Calculated properties

At the PBEsol+D3(BJ) level, the (11-20) surface of In4P3As (P3m1) (8.4 Å film) (remark: doubtful: it includes the strain energy of another functional's geometry) shows an E$_{surf}$ of 0.8 J/m2. According to PBEsol, a (100)-oriented Sr$_2$GaSbP surface (P2$_1$/m, no. 11) (20.9 Å slab) has an E$_{surf}$ of 0.3 J/m2. At the r2SCAN level, a (100)-oriented Y$_2$IrNi surface (P2$_1$/m, no. 11) (10.4 Å slab) shows an E$_{surf}$ of 1.0 J/m2. According to PBEsol, the (10-10) surface of Pt3Bi4Te2 (P31m) (6.1 Å film) has an E$_{surf}$ of 0.8 J/m2. According to HSE06, a (001)-oriented Pt$_5$PdCu$_6$ surface (P2/m, no. 10) (19.5 Å slab) (remark: doubtful: it includes the strain energy of another functional's geometry) has an E$_{surf}$ of 1.4 J/m2. According to PBEsol, a (010)-oriented CdHg$_2$S$_3$ surface (Imm2, no. 44) (12.4 Å slab) has an E$_{surf}$ of 0.3 J/m2. At the TM level, a (110)-oriented Heusler HfNi$_2$Al surface (Fm$\bar{3}$m, no. 225) (10.6 Å slab) (remark: doubtful: it includes the strain energy of another functional's geometry) shows an E$_{surf}$ of 2.2 J/m2. According to PBEsol, the (100) surface of LaInOSe2 (P4/nmm) (6.1 Å film) has an E$_{surf}$ of 0.7 J/m2. At the HSE06 level, a (001)-oriented copper antimony disulfide surface (C2/c, no. 15) (10.6 Å slab) (remark: doubtful: it includes the strain energy of another functional's geometry) shows an E$_{surf}$ of 0.0 J/m2. At the HSE06 level, a (100)-oriented MnFe$_3$Co surface (Imm2, no. 44) (4.8 Å slab) (remark: doubtful: it includes the strain energy of another functional's geometry) shows an E$_{surf}$ of 1.3 J/m2. At the PBEsol+SOC level, a (0001)-oriented RhNi$_3$ surface (P6$_3$/mmc, no. 194) (4.1 Å slab) (remark: doubtful: it includes the strain energy of another functional's geometry) shows an E$_{surf}$ of 2.2 J/m2. At the LDA level, a (100)-oriented Cu$_2$In$_2$Sb surface (C2/m, no. 12) (12.8 Å slab) (remark: doubtful: it includes the strain energy of another functional's geometry) shows an E$_{surf}$ of 0.6 J/m2. At the HSE06 level, a (110)-oriented Sc$_2$PdAu surface (P4/mmm, no. 123) (7.0 Å slab) (remark: doubtful: it includes the strain energy of another functional's geometry) shows an E$_{surf}$ of 1.2 J/m2. According to PET-OMAD-S (machine-learned potential), the (10-10) surface of CaAuSb (P63mc) (4.0 Å film) has an E$_{surf}$ of 0.8 J/m2. At the r2SCAN level, a (11$\bar{2}$0)-oriented PdNi$_5$ surface (P$\bar{3}$m1, no. 164) (7.6 Å slab) shows an E$_{surf}$ of 2.1 J/m2. At the vdW-DF2 level, a (010)-oriented TiCoNi$_2$Al$_2$ surface (Cmmm, no. 65) (6.2 Å slab) (remark: doubtful: it includes the strain energy of another functional's geometry) shows an E$_{surf}$ of 1.1 J/m2. At the HSE06 level, a (11$\bar{2}$0)-oriented PtAgCu$_5$Al surface (R3m, no. 160) (10.4 Å slab) (remark: doubtful: it includes the strain energy of another functional's geometry) shows an E$_{surf}$ of 1.3 J/m2. According to HSE06, a (010)-oriented Cd$_4$HgS$_4$Se surface (Cm, no. 8) (8.3 Å slab) has an E$_{surf}$ of 0.3 J/m2. According to SG4, the (010) surface of Lu2S2Te (Immm) (7.8 Å film) (remark: doubtful: it includes the strain energy of another functional's geometry) has an E$_{surf}$ of 0.5 J/m2. At the PBEsol level, a (001)-oriented MgB$_2$C$_2$ surface (Pnnm, no. 58) (6.9 Å slab) shows an E$_{surf}$ of 2.8 J/m2. At the PET-OMat-S (machine-learned potential) level, the (010) surface of VCr3 (Cmcm) (8.0 Å film) shows an E$_{surf}$ of 3.1 J/m2. According to r2SCAN, a (110)-oriented Nb$_2$MoZn surface (P4/mmm, no. 123) (6.9 Å slab) has an E$_{surf}$ of 2.4 J/m2. At the PET-MAD-S 1.6 (machine-learned potential) level, the (010) surface of Mg3Au2Zn4 (C2/m) (4.3 Å film) shows an E$_{surf}$ of 1.0 J/m2. According to r2SCAN+SOC, the (001) surface of PdAsS (P213) (11.8 Å film) (remark: doubtful: it includes the strain energy of another functional's geometry) has an E$_{surf}$ of 0.5 J/m2.